DFT results

CsF [Fm-3m], temperature: 300 / Boltzmann equation in PET-MAD, on a structure that the potential relaxed and DFT didn't / phonon ⟨Γ/ω⟩ at room temperature (MLIP, BTE) 18.81 %
ilmenite-type CuO₃V [R3̄], gap: G0W0, wavelength: 589, thickness: 30 / G₀W₀@r2SCAN / computed Eg (G0W0, target gap for shifting the spectrum) 0.46 eV
O₆TiV₂ [Amm2] / r2SCAN+U (remark: the magnetic order is undecided) / net spin moment 0.00 μB/atom
Si4As2O11 [P1] / DFT-r2SCAN / volume 15.8 Å³ per atom